Simulation summary

When AlAs₂In₃Sb₂ (C2, #5) (biaxially strained by +1.6% in the (100) plane) is calculated with HSE06 hybrid DFT, the calculated bandgap energy is 0.43 eV.

We ran r²SCAN+D3(BJ) on Bi (Im-3m) and found that its density of states N(E) averaged over approximately E_F ± 0.2 eV is 0.621 states/eV per atom and its Fermi-surface average of v_F is 14.12 10⁵ m/s.